First-principles data

According to DFT-PBEsol, a neutral yttrium self-interstitial in AlCuMg3PdY3 [P3, #143] (27-atom cell) has a density of states within about 0.4 eV of the Fermi level of 0.648 states/eV per atom.